First-principles data

At the r²SCAN+rVV10 level, the reaction Pt(MeCp)Me3 → Pt(MeCp)Me2* + Me* (dissociative adsorption) on clean Rh(111) (periodic surface cell, 0.99 nm²) (remark: r2SCAN+rVV10's magnetism here may be an artefact) shows a R(Pt-C) in the transition-state geometry, bond broken of 2.57 Å and a lower bound on the imaginary frequency of the transition state of 131 cm^-1.